Calculated properties

bilayer of a-Al₂O₃ on top of a-InGaZn₄O₇, O atom (bonded to 1 H at 0.97 Å, 3 Zn at 2.07 to 2.27 Å and 1 In at 2.39 Å; bonded to the added H; 7.0 Å into the amorphous InGaZn4O7 from the interface) at N on O's site with added H (charge +5; spin moment 1 μB; 6.7 Å into the amorphous InGaZn4O7 from the interface) in a stack by HSE06 (remark: one small model of the interface; includes a wider rearrangement of the stack; an unsure alignment; atoms move off their sites) → net charge on O from ground-state IAO population analysis -1.01 e
amorphous ZnSnO3, one H2O molecule, at one cell's lowest site, centred 1.18 Å from the nearest atom of the undisturbed glass, closest contact H to O 1.39 Å by r2SCAN+rVV10 (remark: not checked against measurements; a learned potential made the glass; bonds of the glass change; for the intact gas, which may also react with the glass; the energy may include a settling of the glass) → incorporation energy E_inc (free-gas reference, negative means bound) -0.59 eV, zero-point energy (ZPE) contribution to the energy of solution 0.10 eV
OH-terminated α-cristobalite SiO₂(101) with 4.9 single Si-OH groups per nm², band of the O-H stretch of weakly hydrogen-bonded OH bonded to Si (the higher in wavenumber of 2 such; 3 modes per cell) at the reacting site before the step O-H* + Si(nPr)(OMe)3 → O-Si(nPr)(OMe)2* + MeOH, 1.6 nm² supercell by r2SCAN+rVV10 (remark: such values missed their lab check in r2SCAN+rVV10) → ω_harm (intensity-weighted mean) 3773 cm^-1, harmonic frequency with H replaced by D 2747 cm^-1
glassy ZrO₂, reaction Zr-O + CH3OH → Zr-OCH3 + H-O of one molecule with one Zr-O bond, in the cleavage product of an individual 2.01 Å Zr–O bond chosen for a low-lying transition state, target Zr bearing 7 O, departing O shared by 2 Zr, bridging angle 150° by r2SCAN+rVV10 (remark: a learned potential made the glass; other bonds change too; the molecule falls apart with no barrier) → Bader charge on Zr at the site of attack 2.66 e, partial charge (Bader) on the leaving O -1.32 e, Bader effective charge of the O atom originating from the molecule -1.25 e, Bader charge of the transferred hydrogen 0.61 e
the gas-phase oxidative addition Rh(EtCp) + Cl2 → Rh(EtCp)Cl2 by ωB97X-D3(BJ) → Cl···Cl separation in the product (cleaved bond) 3.27 Å, Cl–Cl Mayer bond order in the product (cleaved bond) 0.02, Rh-Cl distance of the shorter new bond in the product 2.26 Å, Mayer BO of the shorter new Rh-Cl bond in the product 0.88, Rh-Cl bond distance in the product (longer new bond) 2.27 Å, Mayer bond index of the longer new Rh–Cl bond in the product 0.86
Al(N(CH3)3) adsorbed on Al-terminated Ni2Al3(10-11) by rev-vdW-DF2 → nearest-neighbor distance from adsorbate Al to surface Al 2.60 Å, intra-adsorbate Al–N bond length 2.10 Å, intra-adsorbate C–N bond length 1.48 Å
amorphous multicomponent oxide with In, Ga and Zn cations in a mole ratio of 5:1:3, In atom (bonded to 6 O; 2.78 Å from the defect) at an O vacancy with one H 3.0 Å away (charge -1; as H on metal; the missing O was bonded to 1 Ga and 2 Zn; the metals nearest to the vacant site are Ga at 1.6 Å, Zn at 1.7 Å, Zn at 2.0 Å, Zn at 3.0 Å and Zn at 3.2 Å) by HSE06 on r2SCAN geometries (remark: such values missed their lab check, which had only other elements; a learned potential made the glass; it may ionize in a larger cell; metals trap two of the electrons, and in HSE06 such forms are almost never as stable as charge +1) → ¹¹⁵In quadrupolar coupling constant C_Q -218 MHz
bare GaN(10-10), F atom (bonded to Mo; F-Mo 1.82 Å; one of 2 alike) of intact adsorbed MoF6, coverage 1.01 per nm² by HSE06 ΔSCF on r2SCAN+rVV10 geometries (remark: its lab check passed, but had no case like this; less sure, as electrons probably drifted into a level that the hole pulls down) → E_B(F 1s) (adsorbate-free surface E_vac = 0, calibrated to one experimental line) 690.04 eV
Mo(CO)₆* → Mo(CO)₅* + CO* on tetragonal MoSi₂(112) (Si-terminated) with 4.8 I/nm² preadsorbed, 1.65 nm² surface supercell by harmonic transition-state theory on RPBE//rev-vdW-DF2 (remark: may be too fast, as any rise to the separated fragments isn't counted; the reactant is unbound in this method, so this means little) → log10 of the rate constant of the forward reaction in s⁻¹ at 200 °C -3.9, log10 of the rate constant of the forward reaction in s⁻¹ at 300 °C -1.1, log10 of the rate constant of the forward reaction in s⁻¹ at 400 °C 0.9
amorphous silicon oxycarbide with 9% C and no H (modelled as Si42C10O64), reaction Si-O + HBr → Si-Br + H-O of one molecule with one Si-O bond, at one 1.65 Å bond picked for a low transition state, with the attacked Si bonded to 3 O and 1 C, and the leaving O to 2 Si at an angle of 92° to the bond by PBE0-D3(BJ) on r2SCAN+rVV10 geometries (remark: the glass is a bond-switching model; the highest of 2 saddles) → calculated transition-state band gap at Γ 5.44 eV
an extra N atom in amorphous Ta50N32O18, in one cell, at the highest saddle of the easiest endless path, with nearby atoms Ta 1.95, Ta 1.96, Ta 2.02, Ta 2.15 Å away, without zero-point energy by RPBE on rescaled r2SCAN geometries (remark: not checked against measurements; a site's energy may be too low, if the glass itself settled; a most stable site has a host atom moved to another place, and a lower one may have been missed; exchange with the host's own atoms wasn't searched, and may be easier; for H in metallic glasses such barriers are mostly above the measured ones; a learned potential made the glass) → activation energy of the diffusion coefficient 2.93 eV
zinc-blende aluminum arsenide (F4̄3m), Cr-on-Al substitution (Cr_Al), ground-state configuration in each charge state by HSE06 (remark: not checked against measurements) → shift of the defect formation energy on -1.5% hydrostatic volume change, q = +1, Fermi level pinned at the valence band maximum 4 meV, shift of the defect formation energy on +1.5% hydrostatic volume change, q = +1, Fermi level pinned at the valence band maximum -4 meV, formation energy relative to the unstrained crystal at -2% biaxial strain in the (001) plane, most stable orientation, defect charge +1, Fermi energy at the valence band edge 63 meV, formation energy relative to the unstrained crystal at +2% biaxial strain in the (001) plane, most stable orientation, defect charge +1, Fermi energy at the valence band edge 109 meV, change in defect formation energy at -1% strain under uniaxial stress along [110] for charge state +1, most favorable orientation, Fermi level at the VBM 61 meV, change in defect formation energy at +1% strain under uniaxial stress along [110] for charge state +1, most favorable orientation, Fermi level at the VBM 28 meV
diffusion of the pair of substitutional Sn and a vacancy on Si sites in bulk C54 TiSi2 by r2SCAN (remark: not checked against measurements) → energy barrier for migration 0.79 eV
4H-silicon carbide, Cl-on-C substitution paired with a P-on-Si substitution (Cl_C–P_Si), 4H polytype, charge +2, Cs symmetry, local vibrational mode: the 3rd highest of 3, mostly of atoms other than the defect's P, in a phonon gap by PBEsol at r2SCAN's lattice (remark: its lab check passed, but had no case like this) → harmonic vibrational wavenumber 661 cm^-1
a single Cr adatom on bare AlN(10-10) by rev-vdW-DF2 (remark: the same calculation in r2SCAN+rVV10 missed its lab check on metal adatoms) → energy of adsorption from the free atom (negative for stable adsorption) -2.055 eV
(2×2)-O_hcp/Ru(0001) at θ_O = 0.25, C atom (bonded to H and 2 C; one of 4 alike) of intact adsorbed NiCp2, surface concentration Γ = 0.99 nm⁻² by r2SCAN ΔSCF on r2SCAN+rVV10 geometries (remark: not checked against measurements; partly dissociated, with a bond stretched by over 18%) → work-function-corrected C 1s binding energy shift vs. C with 4 bonded H neighbours in CH₄ vapour (Φ of the adsorbate-free surface added) -2.31 eV, initial-state C 1s binding energy shift (vs. C bound to 4 H in gaseous CH₄, work function of the adsorbate-free surface added) 1.65 eV, final-state (FS) term of the C 1s CLS (ref. C bound to 4 H in CH₄ gas, adsorbate-free surface WF added) -3.96 eV
glassy GeS₂, reaction S-S + H2O → S-OH + H-S of one molecule with one S-S bond, representative 2.02 Å S–S bond, attacked S with 1 S + 1 Ge neighbours, leaving S with 1 S + 1 Ge at 105° to the bond by PBE0-D3(BJ) on r2SCAN+rVV10 geometries (remark: not checked against measurements; a learned potential made the glass) → encounter complex energy relative to the infinitely separated molecule and glass -0.32 eV
the reaction COOH* → CO* + OH* on Hf/N-terminated HfN(100) by harmonic transition-state theory on r2SCAN+rVV10//rev-vdW-DF2 (remark: the same calculation in rev-vdW-DF2 missed its lab check on barriers) → log10 of the rate constant of the forward reaction in s⁻¹ at 200 °C 8.6, log10 of the rate constant of the forward reaction in s⁻¹ at 300 °C 9.3, log10 of the rate constant of the forward reaction in s⁻¹ at 400 °C 9.8, log10 of the backward rate constant in site⁻¹ s⁻¹ at 300 °C and unit coverages 0.3
RhCl(PF₃)₂* → RhCl(PF₃)* + PF₃* on NH-precovered Rh(211) (7.9 NH/nm²), 1.78 nm² surface supercell by rev-vdW-DF2 (remark: this method missed its lab check on clean surfaces' barriers; an adsorbed state may be short-lived; it may split as it lands; the saddle has no imaginary mode on a rigid slab; the top lies below the separated reactants or products) → activation energy (E_a) relative to the adsorbed reactant state -0.01 eV
glassy Zn₂SiO₄, reaction Si-O + HCl → Si-Cl + H-O of one molecule with one Si-O bond, after reaction, 1.65 Å bond chosen as representative, attacked SiO_4 site, leaving O bound to 1 Si and 2 Zn at 117° and 134° to the reacting bond by r2SCAN+rVV10 (remark: a learned potential made the glass; other bonds change too; the molecule splits at another bond first; the attacked bond doesn't fully break) → Bader charge on Si at the site of attack 3.20 e, partial charge (Bader) on the leaving O -1.46 e, Bader effective charge of the Cl atom originating from the molecule -0.70 e, Bader charge of the transferred hydrogen 0.66 e
bare Ir(111) surface, N atom (in C8H20N2Si; bonded to 2 C and Si, and to Ir of the surface) of reacted SiH2(NEt2)2 (split into C8H20N2Si (on Ir) and 2 × H (on Ir)), surface concentration Γ = 0.63 nm⁻² by RPBE ΔSCF on r2SCAN+rVV10 geometries (remark: not checked against measurements; other products may be lower) → core-level N 1s binding-energy shift (relative to N bonded to 2 C and Si in gaseous SiH2(NEt2)2, after adding the adsorbate-free surface's work function) 0.70 eV
reaction Al(N(CH3)2)3* → Al(N(CH3)2)2* + N(CH3)2* on Al-terminated θ-CuAl2(001) precovered with 2.2 Me-amd per nm², 1.83 nm² cell, Me-amd: N,N'-dimethylacetamidinate by optB88-vdW//rev-vdW-DF2 (remark: the same calculation in rev-vdW-DF2 missed its lab check on clean surfaces' barriers; the layer has a lower arrangement that the search missed; the layer rearranges into a higher form than its reference, and a lower one may exist; any barrier to entering the layer is left out) → apparent activation energy relative to the gas-phase reactant -0.97 eV
h-boron nitride, C-on-B substitution paired with a C-on-B substitution (C_B–C_B), at the measured lattice, charge +1, spin 1/2, about C2v symmetry, nucleus: B with 3 N at 1.42 to 1.52 Å, 2.49 Å from the atom with the most spin by HSE06 (remark: in a test radical the isotropic part was over 25% off the all-electron value) → A(¹¹B) principal value (smallest in magnitude) 1.28 MHz, principal ¹¹B hyperfine coupling constant with the second-largest absolute value 1.99 MHz, largest-magnitude principal value of the ¹¹B hyperfine tensor 2.44 MHz, core-polarization correction to the ¹¹B Fermi-contact hyperfine coupling -0.29 MHz
elemental silver (Fm3̄m), vacancy-mediated Si diffusion, substituting for Ag, as a complex with a vacant Ag site by optB86b-vdW on r2SCAN geometries (remark: the same calculation in r2SCAN missed its lab check on differences between solutes) → diffusion activation energy at the equilibrium vacancy concentration 1.30 eV, activation energy of diffusion at a fixed vacancy concentration 0.35 eV